Simulation summary

When the recoil ejection of H from the surface of clean Ru(0001) + 5.3 H/nm² (H recoil perpendicular to and away from the surface, outermost site, 3 H–Ru surface bonds, cell area 0.76 nm², 0 K) is calculated with r2SCAN meta-GGA, the mean length of its H-Ru bonds to the surface (before the kick) is 1.90 Å, the Bader charge of the kicked H (before the kick) is -0.25 e and the mean Bader charge of the Ru bonded to it (before the kick) is 0.09 e.